| formula | system | method | remark | E_HOMO of the slab's top half (vs. vacuum level) [eV] | lowest empty level of the top half of the slab, measured from vacuum [eV] |
|---|---|---|---|---|---|
| initially clean Cu2O(111) with 14.5 adsorbed HCl molecules per nm² | in-plane supercell area: 1.24 nm2 | HSE06//r2SCAN+rVV10 | a rebuilt layer, which a real surface needn't reach | -6.51 | -4.11 |
| initially adsorbate-free 4H-SiC(11-20) bearing 7.5 adsorbed HBr per nm² | in-plane supercell area: 1.07 nm2 | r2SCAN+rVV10 | this method missed its lab check on level shifts | -6.50 | -3.37 |
| (0001) face of β-Si3N4 (6.0 OH + 6.0 NH per nm²) after adsorption of 2.7 HCl per nm² | in-plane supercell area: 1.50 nm2 | r2SCAN+rVV10 | a rebuilt layer, which a real surface needn't reach; the starting surface has a lower form | -5.82 | -1.00 |
| SrO-terminated, hydroxylated and reconstructed tetragonal SrTiO3(001) surface with two-Sr-bridging OH and lattice OH, after exchanging 1.7 OH per nm² for F | in-plane supercell area: 1.21 nm2 | HSE06//r2SCAN+rVV10 | - | -6.22 | -2.53 |